Calculated properties

thermal ALD cycle Mo(C6H6)2 / purge / O3 / purge for Mo on Mo(321), doses: 10 Pa for 2 s then 100 Pa for 10 s, with 5 s purges
functional: a mean-field microkinetic model on RPBE//rev-vdW-DF2 (worse than guessing on published processes)
remark: this model missed its lab check; the growth of metal is probably false, as such processes give oxides; every site acts as a step edge in the model; the precursor already loosens a ligand as it lands; the model has no sink for the precursor's carbon, so any that stays limits growth; saturation is unsure, as dense layers rebuild the surface; no growth of Mo, with solid Mo4O11 favoured; that may be false, as this functional puts deposition too far uphill; the lack of growth may be false, as a ligand can't leave in the model
net Mo growth per cycle (200 °C): 0.00 atoms/nm²

thermal ALD of MoSi2 on Mo/Si-terminated tetragonal MoSi2(110) from MoF6, then SiH4, then H2, doses: 10 Pa for 2 s then 100 Pa for 10 s then 100 Pa for 10 s, with 5 s purges
functional: a mean-field microkinetic model on optB88-vdW//rev-vdW-DF2 (worse than guessing on published processes)
remark: this model missed its lab check; some by-products' volatility is assumed; saturation is unsure, as dense layers rebuild the surface; self-limited growth; the amount may depend on the film's assumed reach
net Mo growth per cycle (100 °C): 2.7 atoms/nm²
net Si growth per cycle (100 °C): 5.4 atoms/nm²
net Mo growth per cycle (200 °C): 1.9 atoms/nm²
net Si growth per cycle (200 °C): 3.8 atoms/nm²
net Mo growth per cycle (300 °C): 3.1 atoms/nm²
net Si growth per cycle (300 °C): 6.1 atoms/nm²